First-principles data

compound; case; method; remark; result
a-In–Ga–Zn–O with cation ratio In:Ga:Zn = 2:1:2; In atom (bonded to 5 O at 2.06 to 2.34 Å), melt-quench model no. 4, without defects; DFT (r2SCAN); "such values missed their lab check, which had only other elements; a learned potential made the glass"; "QCC C_Q for In-115 -190 MHz; ηQ 0.44"
amorphous InGaZnO4 (cooled at 3 K/ps); "In atom (bonded to 5 O; to 4 O without the defect; 2.39 Å from the defect) at interstitial H (charge -1; as a hydroxyl; nearest metals Ga at 2.4 Å, In at 2.4 Å, Zn at 2.4 Å, In at 2.7 Å and Ga at 3.4 Å)"; DFT (r2SCAN); "such values missed their lab check, which had only other elements; a learned potential made the glass; metals trap two of the electrons, and in HSE06 such forms are almost never as stable as charge +1; includes a lasting rearrangement of the glass"; "QCC C_Q for In-115 -154 MHz; ηQ 0.43"
a-In–Ga–Zn–O with cation ratio In:Ga:Zn = 4:2:3; "In atom (bonded to 6 O; 3.86 Å from the defect) at an O vacancy holding one H (charge +1; as H on metal; the missing O was bonded to 1 In, 1 Ga and 1 Zn; nearest metals Ga at 1.9 Å, Zn at 2.3 Å, In at 2.6 Å, Zn at 3.0 Å and In at 3.5 Å)"; DFT (r2SCAN); "such values missed their lab check, which had only other elements; a learned potential made the glass; the sign means little, as η is near 1"; "QCC C_Q for In-115 104 MHz; ηQ 0.97"
a-In–Ga–Zn–O with cation ratio In:Ga:Zn = 3:1:2; "In atom (bonded to 6 O; 3.55 Å from the defect) at an O vacancy holding one H (charge -1; as H on metal; the missing O was bonded to 2 In, 1 Ga and 1 Zn; nearest metals Zn at 1.9 Å, Ga at 2.0 Å, In at 2.1 Å, In at 2.4 Å and Ga at 3.4 Å)"; DFT (r2SCAN); "such values missed their lab check, which had only other elements; a learned potential made the glass; it may ionize in a larger cell; metals trap two of the electrons, and in HSE06 such forms are almost never as stable as charge +1"; "QCC C_Q for In-115 195 MHz; ηQ 0.06"
amorphous InZnO_x (In/Zn = 1/3); In atom (bonded to 5 O at 2.02 to 2.56 Å), melt-quench model no. 4, without defects; HSE06 on r²SCAN geometries; "such values missed their lab check, which had only other elements; a learned potential made the glass"; QCC C_Q for In-115 -265 MHz
glassy In2O3; "In atom (bonded to 5 O; 3.58 Å from the defect) at an O vacancy holding one H (charge +1; as H on metal; the missing O was bonded to 3 In; nearest metals In at 2.0 Å, In at 2.2 Å, In at 2.5 Å, In at 3.2 Å and In at 3.7 Å)"; DFT (r2SCAN); "such values missed their lab check, which had only other elements; a learned potential made the glass"; "QCC C_Q for In-115 -227 MHz; ηQ 0.70"
amorphous InZnO_x (In/Zn = 1/2); "In atom (bonded to 6 O; 3.33 Å from the defect) at an O vacancy holding two H (charge 0; as two H on metals; the missing O was bonded to 2 In and 2 Zn; nearest metals Zn at 1.9 Å, In at 2.1 Å, In at 2.2 Å, Zn at 3.0 Å and Zn at 3.3 Å)"; DFT (r2SCAN); "such values missed their lab check, which had only other elements; a learned potential made the glass"; "QCC C_Q for In-115 251 MHz; ηQ 0.43"
amorphous InGaO_x (In/Ga = 1/1); "In atom (bonded to 6 O; 2.86 Å from the defect) at interstitial H (charge -1; as H on metal; nearest metals Ga at 1.7 Å, Ga at 2.2 Å, In at 2.3 Å, In at 2.9 Å and Ga at 3.1 Å)"; DFT (r2SCAN); "such values missed their lab check, which had only other elements; a learned potential made the glass; usually not the lowest form at this charge; includes a lasting rearrangement of the glass"; "QCC C_Q for In-115 258 MHz; ηQ 0.79"
a-In–Ga–Zn–O with cation ratio In:Ga:Zn = 4:1:1; "In atom (bonded to 5 O; 3.19 Å from the defect) at interstitial H (charge -1; as H on metal; nearest metals In at 1.8 Å, In at 2.0 Å, In at 2.4 Å, In at 3.2 Å and In at 3.6 Å)"; LAK on r²SCAN geometries; "such values missed their lab check, which had only other elements; a learned potential made the glass; the structure isn't a minimum in HSE06; usually not the lowest form at this charge; includes a lasting rearrangement of the glass"; QCC C_Q for In-115 231 MHz
amorphous In-Ga-Zn oxide (In:Ga:Zn = 3:1:1); "In atom (bonded to 5 O; 3.55 Å from the defect) at an O vacancy holding two H (charge 0; as two H on metals; the missing O was bonded to 2 In and 2 Zn; nearest metals Zn at 1.9 Å, In at 2.2 Å, Zn at 2.5 Å, In at 2.5 Å and Zn at 3.0 Å)"; LAK on r²SCAN geometries; "such values missed their lab check, which had only other elements; a learned potential made the glass"; QCC C_Q for In-115 142 MHz
amorphous InZnO_x (In/Zn = 5/1); "In atom (bonded to 6 O; 3.60 Å from the defect) at an O vacancy (charge +2; the missing O was bonded to 3 In; nearest metals In at 2.0 Å, In at 2.3 Å, In at 2.7 Å, In at 3.2 Å and In at 3.3 Å)"; DFT (r2SCAN); "such values missed their lab check, which had only other elements; a learned potential made the glass"; "QCC C_Q for In-115 205 MHz; ηQ 0.69"
a-In–Ga–Zn–O with cation ratio In:Ga:Zn = 5:1:6; "In atom (bonded to 6 O; 3.87 Å from the defect) at interstitial H (charge -1; as H on metal; nearest metals Zn at 1.7 Å, Zn at 1.8 Å, In at 2.6 Å, In at 2.9 Å and Ga at 3.0 Å)"; DFT (r2SCAN); "such values missed their lab check, which had only other elements; a learned potential made the glass; usually not the lowest form at this charge"; "QCC C_Q for In-115 -214 MHz; ηQ 0.57"
amorphous In-Ga-Zn oxide (In:Ga:Zn = 2:1:1); "In atom (bonded to 5 O; to 6 O without the defect; 2.52 Å from the defect) at an O vacancy (charge +2; the missing O was bonded to 4 In; nearest metals In at 2.1 Å, In at 2.5 Å, In at 2.6 Å, In at 2.7 Å and Zn at 3.6 Å)"; DFT (r2SCAN); "such values missed their lab check, which had only other elements; a learned potential made the glass"; "QCC C_Q for In-115 323 MHz; ηQ 0.30"
a-In–Ga–Zn–O with cation ratio In:Ga:Zn = 2:2:1; In atom (bonded to 5 O at 2.03 to 2.21 Å), melt-quench model no. 6, without defects; LAK on r²SCAN geometries; "such values missed their lab check, which had only other elements; a learned potential made the glass"; QCC C_Q for In-115 330 MHz
amorphous InGaO_x (In/Ga = 2/1); "In atom (bonded to 6 O; 3.59 Å from the defect) at an O vacancy (charge +2; the missing O was bonded to 2 In and 2 Ga; nearest metals Ga at 2.2 Å, In at 2.6 Å, In at 2.7 Å, Ga at 2.7 Å and Ga at 3.4 Å)"; HSE06 on r²SCAN geometries; "such values missed their lab check, which had only other elements; a learned potential made the glass"; QCC C_Q for In-115 -168 MHz
a-In–Ga–Zn–O with cation ratio In:Ga:Zn = 10:1:1; In atom (bonded to 6 O at 2.09 to 2.25 Å), melt-quench model no. 2, without defects; HSE06 on r²SCAN geometries; "such values missed their lab check, which had only other elements; a learned potential made the glass"; QCC C_Q for In-115 142 MHz
a-In–Ga–Zn–O with cation ratio In:Ga:Zn = 1:1:4; In atom (bonded to 5 O at 2.08 to 2.37 Å), melt-quench model no. 4, without defects; DFT (r2SCAN); "such values missed their lab check, which had only other elements; a learned potential made the glass"; "QCC C_Q for In-115 -235 MHz; ηQ 0.38"
a-In–Ga–Zn–O with cation ratio In:Ga:Zn = 1:3:2; In atom (bonded to 4 O at 2.01 to 2.12 Å), melt-quench model no. 1, without defects; DFT (r2SCAN); "such values missed their lab check, which had only other elements; a learned potential made the glass"; "QCC C_Q for In-115 -278 MHz; ηQ 0.44"
amorphous InZnO_x (In/Zn = 1/5); "In atom (bonded to 5 O; 3.69 Å from the defect) at an O vacancy (charge +2; the missing O was bonded to 4 Zn; nearest metals Zn at 1.7 Å, Zn at 2.1 Å, Zn at 2.9 Å, Zn at 2.9 Å and Zn at 3.0 Å)"; DFT (r2SCAN); "such values missed their lab check, which had only other elements; a learned potential made the glass"; "QCC C_Q for In-115 82 MHz; ηQ 0.45"
amorphous In-Ga-Zn oxide (In:Ga:Zn = 5:1:3); "In atom (neighbours O at 2.07, 2.18, 2.19, 2.29 and 2.47 Å; H at 1.83 Å; nearest metal Zn at 2.86 Å; 1.83 Å from the defect) at interstitial H (charge -1; as H on metal; nearest metals In at 1.8 Å, Zn at 1.9 Å, In at 2.3 Å, Ga at 2.5 Å and Zn at 3.4 Å)"; DFT (r2SCAN); "such values missed their lab check, which had only other elements; a learned potential made the glass; usually not the lowest form at this charge"; "QCC C_Q for In-115 -288 MHz; ηQ 0.02"
amorphous InZnO_x (In/Zn = 2/1); "In atom (bonded to 6 O; 3.96 Å from the defect) at interstitial H (charge +1; as a hydroxyl; nearest metals In at 2.6 Å, Zn at 2.6 Å, In at 2.7 Å, In at 3.1 Å and In at 3.2 Å)"; HSE06 on r²SCAN geometries; "such values missed their lab check, which had only other elements; a learned potential made the glass; includes a lasting rearrangement of the glass"; QCC C_Q for In-115 -252 MHz
amorphous InGaO_x (In/Ga = 3/1); "In atom (bonded to 5 O; to 6 O without the defect; 2.48 Å from the defect) at an O vacancy (charge +2; the missing O was bonded to 3 In and 1 Ga; nearest metals Ga at 1.9 Å, In at 2.3 Å, In at 2.5 Å, In at 2.5 Å and In at 3.4 Å)"; HSE06 on r²SCAN geometries; "such values missed their lab check, which had only other elements; a learned potential made the glass; includes a lasting rearrangement of the glass"; QCC C_Q for In-115 -149 MHz